First-principles data

With AM05, we obtain for ordered Cd$_{0.75}$Hg$_{0.25}$S in R3m ((11$\bar{2}$0) biaxial strain, ε = +3%) a volume of 25.6 A^3/atom.
With r2SCAN-L, we obtain for Pb$_2$H$_6$Zn in P2$_1$/c (remark: doubtful: it includes the strain energy of another functional's geometry) a ΔE$_f$ of 0.29 eV atom⁻¹.
Calculations on Ag$_2$CdSnSTe$_3$ in Cc with HISS yield a calculated smallest direct gap of 0.997 eV.
Calculations on InGeS$_3$ in P$\bar{3}$1m with PBEsol+D3(BJ) yield a calculated smallest direct gap of 1.669 eV.